Within HISS, YZr2Pd9 in P4/mmm, #123 is found to have a density of states within about 0.4 eV of the Fermi level of 0.101 states/eV per atom.